At the PBEsol level, a substitutional tin impurity at the bismuth site in bismuth gallium oxide BiGaO₃ in Pmc2₁, #26 (1 of 6 replaced) shows an energy of substitution of 0.59 eV.
According to optPBE-vdW, a substitutional nitrogen impurity at the oxygen site in dilithium cuprate in C2/m, #12 (1 of 12 replaced) (remark: doubtful: it includes the strain energy of another functional's geometry) has an energy of substitution of 4.00 eV.
At the HSE06 level, a substitutional strontium impurity at the barium site (8-fold site) in tribarium silicate in I4/mcm, #140 (1 of 12 replaced) (remark: doubtful: it includes the strain energy of another functional's geometry) shows an energy of substitution of -0.12 eV.
According to mBEEF, a substitutional gallium impurity at the aluminum site (site 3 of 4) in Nb-Mo-Co-Al compound NbMoCoAl₉ in P312, #149 (1 of 27 replaced) (remark: doubtful: it includes the strain energy of another functional's geometry) has an energy of substitution of 0.28 eV.
At the LDA level, a substitutional bromine impurity at the oxygen site (next to 4 La) in lanthanum stannate in Fd-3m, #227 (1 of 28 replaced) (remark: doubtful: it includes the strain energy of another functional's geometry) shows an energy of substitution of 8.74 eV.
According to r²SCAN+D3(BJ)-ATM, Ag substituting for Au in HfAuIn in F-43m (1 in 16) has an energy of substitution of 1.48 eV.
According to HSE06, a substitutional cadmium impurity at the gallium site in tantalum gallium silicide Ta₅GaSi₂ in Fmmm, #69 (1 of 4 replaced) (remark: doubtful: it includes the strain energy of another functional's geometry) has an energy of substitution of 2.32 eV.
At the r²SCAN level, Sb substituting for Te (site 6 of 7) in Mo3VSeTe7 in P3m1 (1 in 21) (remark: doubtful: it includes the strain energy of another functional's geometry) shows an energy of substitution of 1.19 eV.
At the r²SCAN+SOC level, a substitutional platinum impurity at the aluminum site in Nb₂AlC MAX phase in P6₃/mmc, #194 (1 of 8 replaced) (remark: doubtful: it includes the strain energy of another functional's geometry) shows an energy of substitution of 0.23 eV.
According to optB88-vdW, a substitutional tellurium impurity at the arsenic site (site 2 of 4) in In₆NPAs₄ in Pm, #6 (1 of 8 replaced) (remark: doubtful: it includes the strain energy of another functional's geometry) has an energy of substitution of -0.01 eV.
According to PET-OMat-S (machine-learned potential), a substitutional cadmium impurity at the copper site in Hf-Co-Cu compound Hf₃Co₂Cu in P4/mmm, #123 (1 of 4 replaced) has an energy of substitution of 0.85 eV.
At the r²SCAN level, a substitutional aluminum impurity at the platinum site in platinum telluride PtTe in R-3m, #166 (1 of 14 replaced) (remark: doubtful: it includes the strain energy of another functional's geometry) shows an energy of substitution of 0.42 eV.
At the r²SCAN+rVV10 level, a substitutional lead impurity at the tin site in Sr-Ir-Zn-Sn compound SrIrZnSn in R3m, #160 (1 of 8 replaced) shows an energy of substitution of 0.59 eV.
At the PET-OMAD-S (machine-learned potential) level, a substitutional titanium impurity at the silicon site in ditantalum silicide in I4/mcm, #140 (1 of 8 replaced) shows an energy of substitution of 2.73 eV.
According to AM05, a substitutional manganese impurity at the titanium site (5-fold site) in titanium germanide Ti₂Ge in P4/nmm, #129 (1 of 16 replaced) (remark: doubtful: it includes the strain energy of another functional's geometry) has an energy of substitution of 1.70 eV.
According to r²SCAN+SOC, a substitutional indium impurity at the tin site (next to 2 Si and 2 Sn) in Sn₃Ge₈Si in Pmm2, #25 (1 of 12 replaced) (remark: doubtful: it includes the strain energy of another functional's geometry) has an energy of substitution of 0.00 eV.
According to r²SCAN, a substitutional selenium impurity at the oxygen site (site 2 of 3) in germanium(IV) oxide in Ama2, #40 (1 of 24 replaced) has an energy of substitution of 2.60 eV.
At the PBEsol level, a substitutional aluminum impurity at the gallium site in rhodium gallium germanide Rh₂Ga₂Ge in P-3m1, #164 (1 of 12 replaced) shows an energy of substitution of -0.48 eV.
According to r²SCAN, a substitutional titanium impurity at the zirconium site in Zr-Nb-Ru compound ZrNbRu₂ in P4/mmm, #123 (1 of 8 replaced) has an energy of substitution of -0.16 eV.
According to HSE06, a substitutional zirconium impurity at the lanthanum site (15-fold site) in La-Pt-Sn compound LaPtSn₂ in P2₁/m, #11 (1 of 8 replaced) has an energy of substitution of 1.80 eV.
At the r²SCAN+rVV10 level, a substitutional indium impurity at the palladium site in tantalum palladium sulfide Ta₂PdS₆ in C2/m, #12 (1 of 5 replaced) shows an energy of substitution of 0.53 eV.
According to LDA, a substitutional platinum impurity at the lithium site in lithium strontium niobium oxide LiSr₃NbO₆ in R-3c, #167 (1 of 4 replaced) (remark: doubtful: it includes the strain energy of another functional's geometry) has an energy of substitution of 4.72 eV.
According to HSE06, a substitutional cobalt impurity at the nickel site in Sc-Ni compound Sc₂Ni in Fd-3m, #227 (1 of 8 replaced) (remark: doubtful: it includes the strain energy of another functional's geometry) has an energy of substitution of 1.04 eV.
According to SevenNet-l3i5 (machine-learned potential), a substitutional lead impurity at the indium site in indium aluminum arsenide InAl₂As₃ in Pmn2₁, #31 (1 of 4 replaced) has an energy of substitution of 0.76 eV.
According to r²SCAN+SOC, a substitutional germanium impurity at the gallium site in chalcopyrite silver gallium ditelluride (1 of 8 replaced) (remark: doubtful: it includes the strain energy of another functional's geometry) has an energy of substitution of 1.52 eV.
At the PET-MAD-S 1.6 (machine-learned potential) level, a substitutional indium impurity at the silver site (site 1 of 4) in Ag-Cu-Al compound Ag₄Cu₃Al in R3m, #160 (1 of 16 replaced) shows an energy of substitution of -0.05 eV.
At the SevenNet-0 (machine-learned potential) level, a substitutional tin impurity at the germanium site in Sr₃GeO₅ in I4/mcm, #140 (1 of 4 replaced) shows an energy of substitution of 1.99 eV.
According to rev-vdW-DF2, a substitutional chlorine impurity at the sulfur site (site 1 of 4) in W₃SnS₄Se₄ in Pm, #6 (1 of 8 replaced) (remark: doubtful: it includes the strain energy of another functional's geometry) has an energy of substitution of 1.09 eV.
According to PBEsol, a substitutional lead impurity at the copper site in copper mercury indium sulfide CuHg₂InS₄ in Pmn2₁, #31 (1 of 4 replaced) has an energy of substitution of 1.05 eV.
At the HSE06 level, a substitutional silver impurity at the indium site in D019 Ni₃In (1 of 6 replaced) (remark: doubtful: it includes the strain energy of another functional's geometry) shows an energy of substitution of 1.11 eV.
According to r²SCAN, a substitutional germanium impurity at the aluminum site (next to 6 Rh and 2 Ru) in Ru-Rh-Al compound RuRh₅Al₆ in Immm, #71 (1 of 12 replaced) (remark: doubtful) has an energy of substitution of 1.73 eV.
At the vdW-DF2 level, a substitutional antimony impurity at the tin site in strontium tin oxide in R-3c, #167 (1 of 8 replaced) shows an energy of substitution of 0.90 eV.